First-principles data

Formula	Space group	Case	Theory	ΔH_f [eV atom⁻¹]
CsTlIn2ICl3	P1	P1 order with 45% unlike pairs	PET-MAD-S 1.6 (machine-learned potential)	-1.26
Ag7Sn2	No. 164	-	r2SCAN meta-GGA	0.05